At the GGA-PBEsol level, Ga1 In1 O8 Sc2 Si1 [Cm] (remark: doubtful) shows a mh* (harmonic average over directions) of 2.945 m0.
At the GGA-PBE level, In3 Li1 Mn6 Sb3 [P6̄m2] shows a mean density of states in a window of roughly ±0.4 eV centred on EF of 0.629 states/eV per atom, a spin polarization near the Fermi level of -21.55 % and a maximum spin magnetic moment on a single atom of 2.759 Bohr magnetons.